Ti4MnBi2 [I4/mcm, #140]; r2SCAN+rVV10; bulk modulus: 86 GPa
AgGaSeS(221) surface [Cc, #9]; r2SCAN+rVV10; surface energy: 0.57 J m⁻²
LiMgAlMo3O12 [P-1, #2]; r2SCAN meta-GGA; r2SCAN-BTE κ_l ∥ a at room temperature: 1.81 W/m·K; phonon thermal conductivity along b at room temperature from r²SCAN Boltzmann transport calculations: 1.73 W/m·K; c-axis phonon thermal conductivity κ_ph at room temperature (Boltzmann transport equation, r²SCAN meta-GGA): 1.51 W/m·K; phonon mean free path at 50% cumulative lattice thermal conductivity at room temperature (BTE, r2SCAN): 17.3 nm; isotopically pure average lattice thermal conductivity at room temperature (r2SCAN, BTE): 1.68 W/m·K; relative weight of four-phonon processes in the scattering of heat-conducting phonons at room temperature (r2SCAN Boltzmann transport): 27.6 %
Sr4RhPd [C2/c]; r2SCAN meta-GGA; mass per unit volume: 4.67 g/cm³; signed distance to the hull of all other phases (positive above): 13 meV atom⁻¹; cohesive energy: 3.11 eV per atom; density of states at the Fermi level: 0.43 per eV per atom
zinc-blende HgSe; r2SCAN+rVV10; bulk modulus: 53 GPa; vs measured: bulk modulus 48.3 GPa
BaAg2Sn2(103) surface [I4/mmm, #139]; r2SCAN+rVV10; surface energy: 0.75 J m⁻²
Ti2Sn3 [P4/m, #83]; r2SCAN meta-GGA; total magnetic moment per atom: 0.00 μB/atom
ThAgSn2 [I4/mmm, #139]; r2SCAN meta-GGA; mass per unit volume: 9.41 g/cm³; signed distance to the hull of all other phases (positive above): 3 meV atom⁻¹; cohesive energy: 4.27 eV per atom; density of states at the Fermi level: 0.49 per eV per atom